First-principles data

| Formula | Space group | Case | Method | Remark | Result |
|---|---|---|---|---|---|
| CrPt4NiP | P4/mmm | - | hybrid DFT (HSE06) | doubtful: it includes the strain energy of another functional's geometry | formation energy from the elements -0.47 eV per atom |
| SrBiFeSnO6 | R3 | on the lattice of SrBiFeTiO6 | TASK | - | total magnetic moment per atom 0.50 μ_B/atom |